{"compound": "hexagonal SnNaN(11-20) surface", "space_group": "P6_3mc", "system": "10.0 Å film", "method": "r²SCAN", "calculated energy gap [eV]": 0.9}
{"compound": "tetragonal AlBAs2", "space_group": "P-4m2", "method": "PBE0@PBE", "calculated energy gap [eV]": 2.0}
{"compound": "cubic PbNi4Hf4Si3", "space_group": "P-43m", "method": "GGA-PBEsol", "calculated energy gap [eV]": 0.6}
{"compound": "monoclinic GeSi2(001) surface", "space_group": "C2/c", "system": "6.5 Å film, hydrogen-capped", "method": "HSE06@PBE", "calculated energy gap [eV]": 1.7}